Calculated properties

formula & case & theory & remark & transition level ε(0/-2) measured from the VBM [eV] \\
\hline
rhombohedral lanthanum aluminate & H interstitial defect neighboring an Al vacancy defect & PBE0 & the host may rearrange around v_Al–H_i(0); a level of v_Al–H_i may be missing & 1.39 \\